Formula  Functional  Remark  Thermochemical threshold E_th(0 K) [eV]
WO2F + F⁺ + 2e⁻ channel in the electron ionization of gas-phase WO2F2  ωB97M-V//ωB97X-D3(BJ)  not checked against measurements  23.45
gas-phase ion-pair formation e⁻ + Si(SiMe3)F2 → SiF2⁻ + SiMe3⁺ + e⁻  r2SCAN-D4//ωB97X-D3(BJ)  not checked against measurements  7.36
the gas-phase dissociative electron attachment e⁻ + RhF(OH) → Rh(OH) + F⁻  PBE0-D3(BJ)//ωB97X-D3(BJ)  not checked against measurements  1.14
ionizing collision of an electron with a free TaS molecule yielding Ta + S⁺ + 2e  CCSD(T)//ωB97X-D3(BJ)  not checked against measurements; some of this molecule's thresholds have a large triples correction; includes a large, rough spin-orbit shift; a ground state's spin is unsure; an atom's spin-orbit lowering may be too small  15.73